DFT results

formula  space group  method  enthalpy of formation [eV/atom]
FeZrCl6  P-31c  r²SCAN+U  -1.76
Cs2NaInSb2  No. 72  r²SCAN+rVV10  -0.65